{"compound": "gaseous VCpF⁺", "system": "triplet, cation of: (cyclopentadienyl)fluorovanadium", "method": "ωB97X-D3(BJ)", "V–C distance (center to ligand) [angstrom]": 2.219, "interatomic distance d(V-F) [angstrom]": 1.711, "∠(Cp_cent–V–F) [deg]": 180}